crystal, symmetry, functional, average distance between Br and its 4 nearest neighbours [angstrom]
Na2TlBiI4Br2, P1, r2SCAN, 3.124